When the (10-10) HgPo surface [P3_121] (5.3 Å film) is calculated with DFT-PBEsol, the mean nearest-neighbour distance is 2.858 angstrom, the extent of the slab's atomic coordinates along the surface normal is 5.173 angstrom and the separation of the closest pair of atoms is 2.799 angstrom.
When Rb6Ag3Cr3SeCl17 [P1] is calculated with r2SCAN+rVV10 (remark: doubtful), the highest spin moment of any atom is 2.845 μB.
We ran r2SCAN+D3(BJ) on a nanosheet of TaMnTe2 [P2_1/c] (2 layers) and found that its near-Fermi-level density of states (DOS, window half-width ≈ 0.2 eV) is 0.574 states/eV per atom.
When the Zn_Al defect (site 2 of 4) in ordered AlTe0.5Se0.5 [P3m1] (1 in 16) is calculated with r2SCAN+D3(BJ) (remark: doubtful: the moment doesn't fit the electron count, so bands are partly filled on this k-mesh), the total spin magnetic moment of the cell is 0.556 μB and the highest spin moment of any atom is 0.031 μB.
When the v_W× defect in LiYbW2O8 [P2/c] (48-atom cell) is calculated with DFT-PBEsol, the average outward relaxation of the first-neighbor shell around the defect is -0.302 angstrom and the displacement d_max of the most displaced host atom is 2.062 angstrom.
When PdGeSe3 [C2/m] is calculated with rev-vdW-DF2, the heat of formation is -0.27 eV per atom.
We ran rVV10 on ordered SiSe0.75S0.25 [C2] and found that its highest phonon frequency at q = 0 for the cell used in the calculation is 505.3 cm^-1 and its energy relative to the composition-weighted average of SiS and SiSe in their C2/m forms is 1.623 meV atom⁻¹.
When TiTaO4 [P2/c] is calculated with MACE-MPA-0 (machine-learned potential) (remark: without LO-TO splitting), the highest-frequency Γ mode without LO–TO splitting is 610 cm^-1.
We ran mBEEF on the v_Rb× defect in CsRbCd2P2 [P-3m1] (24-atom cell) and found that its theoretical largest eigenvalue gap in the neighborhood of the Fermi level is 0.935 eV and its theoretical highest occupied to lowest unoccupied eigenvalue gap is 0.000 eV.
When SrLaCu2Ga12 [I4/mmm] is calculated with DFT-r2SCAN, the theoretical band-gap energy is 0.00 eV.
When the Ni_Co× defect in Co3NiO8 [R-3m] (24-atom cell) is calculated with DFT (LDA), the near-Fermi-level density of states (DOS, window half-width ≈ 0.4 eV) is 0.682 states/eV per atom, the spin polarization near EF is -34.87 %, the total spin magnetic moment of the cell is 3.452 μB and the highest spin moment of any atom is 0.586 μB.
We ran DFT-HSE06 on CaAgBi [P6_3mc] (remark: doubtful: the gap is so narrow that the bands may be crossed or inverted) and found that its theoretical minimum direct band gap is 0.160 eV.
When the Cl_Se defect (site 1 of 2) in Nb2MoSe2Te4 [P3m1] (1 in 8) is calculated with r2SCAN+rVV10 (remark: doubtful: the cells may differ in a second way, such as a distortion that only some of them made, so their differences needn't come from the stated change), the substitution energy is 0.34 eV.
When TaNbCo4Al2 [P4/mmm] is calculated with DFT-PBEsol, the volume per atom is 12.8 Å3/atom.
When Y2Pd5Si2 [P4/mmm] is calculated with DFT-r2SCAN, the near-Fermi-level density of states (DOS, window half-width ≈ 0.4 eV) is 0.324 states/eV per atom.
When the v_B× defect in CrB-type NiB (24-atom cell, B-rich) is calculated with PET-MAD-S 1.6 (machine-learned potential), the ΔEf is -0.05 eV.